First-principles data

[transition-state theory on RPBE//r2SCAN+rVV10] Si(001)-(2×1)-Cl surface, reaction SiH3(g) + Cl* → SiH3Cl(g) (abstraction by a radical) at a surface Si atom, 2.36 nm² slab cell (remark: r2SCAN+rVV10 missed its lab check on barriers; a barrierless path may exist): log10 of the rate in s⁻¹ per unoccupied site for gas-phase reactant at 1 Torr crossing the barrier at 400 °C = 1.6, log10 of the rate in s⁻¹ per unoccupied site for gas-phase reactant at 1 Torr crossing the barrier at 600 °C = 2.1, log10 of the rate in s⁻¹ per unoccupied site for gas-phase reactant at 1 Torr crossing the barrier at 800 °C = 2.5, log10 of the rate in s⁻¹ per unoccupied site for gas-phase reactant at 1 Torr crossing the barrier at 1000 °C = 2.8